When a Hf atom (bonded to 4 O, and to 2 O of the surface) of intact adsorbed Hf(OtBu)4 on hydroxylated m-HfO2(-111) slab with 2.3 singly coordinated and 2.3 bridge-bonded OH groups per nm² of surface (θ = 0.57 nm⁻²) is calculated with PBEsol ΔSCF on r2SCAN+rVV10 geometries (remark: its lab check passed, but had no case like this; less sure for a transition metal in a compound), the Hf 4f7/2 chemical shift referenced to the substrate's own Hf 4f7/2 line is 0.02 eV.